First-principles data

Within DD-PBE0 on HSE06 geometries, a Zr_Hf-Nᵢ pair in monoclinic HfO₂ (charge +2, spin 1/2, about C1 symmetry, nucleus: Hf with 7 O at 2.03 to 2.43 Å, 3.28 Å from the atom with the most spin) (remark: the isotropic part lacks core polarization) is found to have a ¹⁷⁷Hf Fermi contact hyperfine interaction of 10.4 MHz and a ¹⁷⁷Hf anisotropic hyperfine parameter b (A∥ = a + 2b) of 1.22 MHz.